Computed values

When tetragonal ZrO₂ (P42/nmc) with cation sites 6.25% occupied by Ge and O sites 3.12% vacant, uncompensated (stress-free, one quasi-random Zr30Ge2O62 cell) is calculated with r²SCAN+rVV10, the mean Bader charge of Ge is 1.34 e, the mean Bader charge of Zr is 2.69 e and the mean Bader charge of O is -1.34 e.
We ran rev-vdW-DF2//r²SCAN+rVV10 on the etch step (*N)2(*NH)SiBr + HF(g) → (*N)2(*NH)SiF + HBr(g) (HF replacing Br) on β-Si3N4(0001) with 6.0 NH2 and 6.0 NH per nm² (1.50 nm² cell) (remark: r2SCAN+rVV10 missed its lab check on barriers) and found that its activation barrier (from the adsorbed state) is 1.41 eV, its transition-state energy (relative to the separated reactants) is 0.72 eV and its reverse barrier (from the adsorbed products) is 1.56 eV.
We ran HISS on an O vacancy near the interface in HfO₂/SiO₂/Si(001) (0.1 Å into the amorphous HfO2 from interface 2, the first interface of SiO2 with HfO2, at a site bonded to 2 Hf + 1 Si) (remark: one site in one model; a metastable level in HSE06; the glass itself may hold the carrier; a nearby site is lower; a lower state of another sort isn't counted; the defect moves or rebonds away from this site; not converged with the cell's size; the same calculation in HSE06 missed its lab check) and found that its transition level above valence band of Si (+1/0) is 0.14 eV.
When the reaction Si3H8(g) → SiH(SiH3)2* + H* (dissociative adsorption) at two neighbouring rebonded atoms at a step's foot (bare Si and bare Si) on clean Si(001)-2×1 with rebonded SB steps (4.73 nm² cell) is calculated with r²SCAN+rVV10 (remark: a structure isn't fully relaxed; other bonds change too; the steps were kept buckled, though a level form with spins is lower in some methods), the zero-point correction to the reaction energy (from the separated reactants to the product) is 0.05 eV.
We ran r2SCAN meta-GGA on an O atom (bonded to 4 In; 3.78 Å from the defect) at an O vacancy (charge 0; the missing O was bonded to 3 In and 1 Zn; nearest metals In at 1.7 Å, In at 1.8 Å, In at 2.7 Å, Zn at 2.7 Å and In at 3.6 Å) in a-InGaZnO (In:Ga:Zn = 5:1:3) (remark: not checked against measurements; a learned potential made the glass; with the core hole its sign may differ) and found that its initial-state O 1s binding-energy shift (relative to its element's mean in the defect-free film) is -0.51 eV and its initial-state O 1s binding-energy shift (relative to the same atom without the defect) is 0.10 eV.
When the step in which adsorbed CCHCH(O)CHCHC and adsorbed O react to give adsorbed CCHCHC(O)CHC and adsorbed OH on Ru(101̄5) is calculated with r²SCAN+rVV10//rev-vdW-DF2 (remark: not checked against measurements), the reaction energy (each species adsorbed separately) is -0.37 eV.
When C substituting for one Si atom in the outermost atomic layer of Si-terminated Mo₃Si(110) is calculated with r²SCAN+rVV10 on rescaled rev-vdW-DF2 geometries (remark: the same calculation in rev-vdW-DF2 missed its lab check on pure metals), the substitution energy (C taken from gaseous CH4 minus 2 H2, Si returned to solid Si) is 3.35 eV and the segregation energy (from the like site 3.2 Å deep, negative if this site is favored) is -1.92 eV.
When the gas-phase reaction Li(OiPr) → LiH + Me2CO is calculated with ωB97M-V//PBE0-D3(BJ) (remark: not checked against measurements), the reaction enthalpy at 298 K is 187.4 kJ/mol, the Gibbs energy of reaction at 298 K and 1 bar is 144 kJ/mol, the Gibbs energy of reaction at 500 K and 1 bar is 115 kJ/mol and the Gibbs energy of reaction at 700 K and 1 bar is 86 kJ/mol.
When As on Al's site in AlSb in F-43m is calculated with r²SCAN+rVV10 with HSE06 band edges (remark: spin-orbit coupling matters here, and is left out), the transition level above valence band (+1/0) is 0.69 eV and the transition level below conduction band (+1/0) is 1.07 eV.
When the ligand transfer O* + Hacac → O-H* + acac*, which hands acac to a top Ti atom (originally bonded to 5 O) on clean rutile TiO₂(110) surface (1.15 nm² cell) is calculated with RPBE//r²SCAN+rVV10 (remark: not checked against measurements; sensitive to the slab's thickness), the activation barrier (from the adsorbed state) is 0.36 eV, the transition-state energy (relative to the separated reactants) is 0.52 eV, the reverse barrier is 0.77 eV and the overall barrier (largest rise from any state to a later one) is 0.52 eV.
When the B + Cd system (two neutral atoms in free space) (lowest electronic state found, head-on collision, by centre-of-mass energy) is calculated with scalar-relativistic r²SCAN (remark: not checked against measurements), the distance of closest approach (at 1000 eV) is 0.3918 Å and the distance of closest approach (at 3000 eV) is 0.2491 Å.
We ran DFT (PBEsol) on randomly placed O atoms on N sites in W₂N (ditungsten nitride) in I4₁/amd (6.2 per 100 lattice sites, or 19% of the N sites) and found that its shortest distance from O to the nearest O is 2.47 Å, its shortest distance from O to the nearest N is 2.57 Å, its shortest distance from O to the nearest W is 2.04 Å, its shortest distance from N to the nearest N is 2.74 Å, its shortest distance from N to the nearest W is 2.02 Å and its shortest distance from W to the nearest W is 2.61 Å.
When an O atom (bonded to Ta of the surface) of reacted O3 (split into 3 × O (on Ta)) on uncovered, distorted (100) face of TaN in its cubic phase (coverage 0.65 per nm²) is calculated with r²SCAN ΔSCF on r²SCAN+rVV10 geometries (remark: its lab check passed, but had no case like this; the thin slab distorts; the surface is metastable, as it has a lower form; the slab is probably too thin, so it may be 0.4 eV off; other products may be lower), the core-level O 1s binding energy (from the Fermi level, calibrated to one measured line) is 529.92 eV.
When gaseous InMe2(NH3)⁺ (singlet, cation of: amminedimethylindium) is calculated with ωB97X-D3(BJ), the Hirshfeld charge on the In atom is 0.78 e, the Hirshfeld charge on each methyl ligand is -0.05 e and the Hirshfeld charge on the ammine ligand is 0.32 e.
We ran PBE0-D3(BJ)/SMD//B3LYP-D4 with 12 explicit outer waters on the electrode reaction [RuF₂(H₂O)₄]⁺ + e⁻ = [RuF₂(H₂O)₄] in aqueous solution (remark: the method's mean absolute error on like measurements is 0.19 V) and found that its standard reduction potential vs SHE is -0.25 V.
We ran LDA on rescaled PBEsol geometries on the (110) face of WSi₂ (tungsten silicide) (C11b structure, unreconstructed) (remark: not checked against measurements) and found that its work function is 4.56 eV.